formula & symmetry & functional & result \\
\hline
La3O3(BO3) & P-3 & r2SCAN meta-GGA & theoretical density 5.45 g/cm^3; energy relative to competing phases 204 meV per atom; cohesive energy of the solid 6.82 eV atom⁻¹ \\
FeAlN2 & P-4m2 & r2SCAN, at 300 K with vibrations & r2SCAN volume at 300 K including vibrational effects 10.88 Å^3/atom \\
ThAl4C4 & I4/m & r2SCAN meta-GGA & bulk modulus K 172 GPa \\
Cu2SCl & Pmn21 & r2SCAN meta-GGA & volume 18.7 Å^3/atom \\